{"compound": "CaHf2N3", "space_group": "C2/m, #12", "method": "DFT (r2SCAN)", "mass density [g/cc]": 9.86, "decomposition energy ΔE_d (compound minus competing phases) [meV atom⁻¹]": 20, "E_coh [eV atom⁻¹]": 6.70, "density of states at the Fermi energy [per eV per atom]": 0.18}
{"compound": "Zr3Si2AsS3", "space_group": "Pmmn, #59", "method": "DFT (r2SCAN)", "mass density [g/cc]": 5.30, "decomposition energy ΔE_d (compound minus competing phases) [meV atom⁻¹]": 36, "E_coh [eV atom⁻¹]": 5.58, "density of states at the Fermi energy [per eV per atom]": 0.26}
{"compound": "Er6NiAl5O18", "space_group": "P-1", "method": "DFT (r2SCAN)", "mass density [g/cc]": 8.17, "decomposition energy ΔE_d (compound minus competing phases) [meV atom⁻¹]": 15}
{"compound": "BaMn(PO4)2", "space_group": "C2/m", "method": "r2SCAN+U", "mass density [g/cc]": 4.05, "decomposition energy ΔE_d (compound minus competing phases) [meV atom⁻¹]": -35}
{"compound": "La4Cu3WO12", "space_group": "P21/c", "method": "r2SCAN+U", "mass density [g/cc]": 7.23, "decomposition energy ΔE_d (compound minus competing phases) [meV atom⁻¹]": 46}
{"compound": "Fe3Co4Al", "space_group": "Im-3m, #229", "method": "DFT (r2SCAN)", "mass density [g/cc]": 7.81, "decomposition energy ΔE_d (compound minus competing phases) [meV atom⁻¹]": 14, "E_coh [eV atom⁻¹]": 4.86, "density of states at the Fermi energy [per eV per atom]": 0.20}
{"compound": "Mg2SnS4", "space_group": "P4122", "method": "r2SCAN+rVV10", "mass density [g/cc]": 3.29, "decomposition energy ΔE_d (compound minus competing phases) [meV atom⁻¹]": 18, "E_coh [eV atom⁻¹]": 3.93, "measured": "Mg2SnS4 (orthorhombic, Pnma): density 3.237 g/cm³ (single crystal, calculated from X-ray cell)"}
{"compound": "B2PoF6", "space_group": "P31, #144", "method": "r2SCAN+rVV10", "mass density [g/cc]": 3.65, "decomposition energy ΔE_d (compound minus competing phases) [meV atom⁻¹]": 50, "E_coh [eV atom⁻¹]": 4.90}
{"compound": "Ca2Pd3O5", "space_group": "Cmmm, #65", "method": "DFT (r2SCAN)", "mass density [g/cc]": 6.66, "decomposition energy ΔE_d (compound minus competing phases) [meV atom⁻¹]": 50, "E_coh [eV atom⁻¹]": 4.74}
{"compound": "Ni3AuN", "space_group": "Pm-3m", "method": "DFT (PBEsol)", "mass density [g/cc]": 11.92, "decomposition energy ΔE_d (compound minus competing phases) [meV atom⁻¹]": -47, "density of states at the Fermi energy [per eV per atom]": 1.02}
{"compound": "Sc2TiO5", "space_group": "Cmc21", "method": "DFT (r2SCAN)", "mass density [g/cc]": 3.63, "decomposition energy ΔE_d (compound minus competing phases) [meV atom⁻¹]": -6, "E_coh [eV atom⁻¹]": 7.02}
{"compound": "ThWCoSi2", "space_group": "Cccm, #66", "method": "DFT (r2SCAN)", "mass density [g/cc]": 10.24, "decomposition energy ΔE_d (compound minus competing phases) [meV atom⁻¹]": 130, "E_coh [eV atom⁻¹]": 6.08, "density of states at the Fermi energy [per eV per atom]": 0.49}